Calculated properties

trigonal KAlSnO$_{4}$ (P31c) by PBEsol → CBM effective mass 0.46 m₀
trigonal Nb$_{6}$CN$_{2}$ (P312) by LDA → calculated VBM–CBM gap 0.00 eV